Simulation summary

Task: estimate the r2SCAN+rVV10 result for a surface Si atom (bonded to O and Si, and to 2 O of the adsorbate; 1.1 Å below the adsorbate-free surface's top heavy atom) beside reacted RuO4 (split into O2Ru (on Ge and Si), O (on Si) and O (on Ge and Si)) on Si$_{0.5}$Ge$_{0.5}$(100) with every Si–Ge dimer saturated by OH (on Si) and H (on Ge), adjacent dimers in a row oppositely oriented (coverage 0.82 per nm²) (remark: one random arrangement of the alloy; other products may be lower).
Answer: bond length Si-O 1.63 Å, bond length Si-Si 2.29 Å, shortest bond length Si-O (to the adsorbate) 1.62 Å and longest bond length Si-O (to the adsorbate) 1.69 Å

Q: What does r2SCAN+rVV10 give for a Si atom (in C4H12NO3Si; bonded to O, N and C, and to O of the surface) of the adsorbed product of the step O-SiMe2(NMe2)* + O3 → O-SiMe(NMe2)(OOOMe)* (earlier: SiMe2(NMe2)2 binds at O-H and loses NMe2 as HNMe2) on α-cristobalite SiO2(101) with 4.9 single silanols per nm² (coverage 0.61 per nm²) (remark: the product may have lower forms)?
A: The bond length Si-O is 1.66 Å, the bond length Si-N is 1.74 Å, the bond length Si-C is 1.84 Å, the bond length Si-O (to the surface) is 1.63 Å and the height above the adsorbate-free surface's top heavy atom is 1.5 Å.